First-principles data

rock-salt MgO with 8 Zn for Mg in 16 formula units, one quasi-random cell, stress-free, space group P1, pseudocubic axes a ≤ b ≤ c by DFT-LDA (remark: the same calculation in PBEsol on the r2SCAN+rVV10 structure missed its lab check) => optical dielectric constant along the a axis 4.03, ε^∞_bb 4.02, high-frequency relative permittivity parallel to the c axis 4.02